DFT results

V_O near the a-HfO$_{2}$/a-In$_{3}$GaZn$_{2}$O$_{8}$ interface (site in the amorphous In$_{3}$GaZn$_{2}$O$_{8}$ film, 1.6 Å off interface 2, bonds to 1 hafnium, 2 indium and 1 zinc) was studied in HISS (remark: one site in one model; one charge is only metastable; the glass itself may hold the carrier; includes a wider rearrangement of the stack; a lower structure may be missing; the same calculation in HSE06 missed its lab check), where its transition level above valence band of amorphous In3GaZn2O8 (+2/0) equals 3.77 eV.
Within harmonic transition-state theory on optB88-vdW//rev-vdW-DF2, *MoOF → *MoO + *F over Mo(110) (remark: the same calculation in rev-vdW-DF2 missed its lab check on barriers) is found to have a log10 of the forward rate constant in s⁻¹ (200 °C) of 4.5, a log10 of the forward rate constant in s⁻¹ (300 °C) of 5.9, a log10 of the forward rate constant in s⁻¹ (400 °C) of 6.9 and a log10 of the backward rate constant in s⁻¹ (300 °C, per site at unit coverages) of 10.5.
Within rev-vdW-DF2//r²SCAN+rVV10, the reaction Hf(OiPr)4 → Hf(OiPr)3* + OiPr* (Hf(OiPr)4 = tetraisopropoxohafnium) at a full inhibitor layer of acetylacetone (enol) (bound by Hacac → C5H7O2* + ½ H2; 2.7 per nm²), less one molecule per cell, on pristine Cu(111) (A = 1.48 nm² per cell) (remark: not checked against measurements; a product has no bond to the surface, and might desorb; the inhibitors move aside, over an unknown barrier) is found to have a reaction energy (from the separated reactants to the adsorbed products) of -1.39 eV.
Within r²SCAN+rVV10, SnCl4 adsorbed on H–Si(110) (every top-layer Si singly H-terminated) (A = 1.25 nm² per cell) is found to have a change in the cell's dipole moment on adsorption (positive if its positive end points outward) of -0.02 e Å, a zero-point correction to the adsorption energy of 0.01 eV and a harmonic entropy of adsorption (250 °C, 1 bar) of -154 J/(mol K).